{"compound": "orthorhombic SiTi", "space_group": "Cmmm, orthorhombic", "method": "RPBE", "density of states within about 0.2 eV of the Fermi energy [states/eV per atom]": 0.581}
{"compound": "trigonal HfMoS2Te2", "space_group": "P3m1, trigonal", "method": "GGA-PBEsol", "density of states within about 0.2 eV of the Fermi energy [states/eV per atom]": 0.409}
{"compound": "rhombohedral Cd2ISb", "space_group": "R-3m, rhombohedral", "method": "LDA", "density of states within about 0.2 eV of the Fermi energy [states/eV per atom]": 0.318, "average Fermi velocity [10⁵ m/s]": 6.845}
{"compound": "orthorhombic Nb3Si4Zr", "space_group": "Pmm2, orthorhombic", "method": "GGA-PBEsol", "density of states within about 0.2 eV of the Fermi energy [states/eV per atom]": 0.476}